{"formula": "β-Si3N4(10-10) surface with NH2 and NH densities of 4.5 and 4.5 per nm², after 1.5 HCl per nm² were adsorbed", "case": "removal of one surface atom as NH3(g), 1.32 nm² cell", "xc": "RPBE//r²SCAN+rVV10", "remark": "not checked against measurements; an upper bound", "energy of removal at the most favourable site found, using surface ligands where any are needed [eV]": 0.41}
{"formula": "reaction Ti(CH3)2Cp2* → Ti(cyclo[CCHCHCHCH])(CH3)2(Cp)* + H* on Si-terminated C54-TiSi2(111) precovered with 3.9 N(CH3)2 per nm²", "case": "1.82 nm² cell", "xc": "optB88-vdW//rev-vdW-DF2", "remark": "the same calculation in rev-vdW-DF2 missed its lab check on clean surfaces' barriers; the surface itself rearranges; the layer rearranges into a higher form than its reference, and a lower one may exist; the search may have missed a lower arrangement of the layer; the barrier may be far too high, as the top wasn't joined to the reactant; no saddle, as the path falls straight to the products", "ΔE_max of the proposed path vs. adsorbed reactant [eV]": 2.33, "E_max of the proposed path vs. gas-phase reactant [eV]": 1.57}